Experiment gives C (Fd-3m) a band gap of 5.6 eV (diamond, 0 K).
Task: estimate the DSH result for cubic diamond (C).
Answer: calculated band gap 5.59 eV

Task: estimate the DFT-r2SCAN result for Ti2PtLiIn2 in P-6m2, no. 187.
Answer: average volume per atom 17.4 Å³ per atom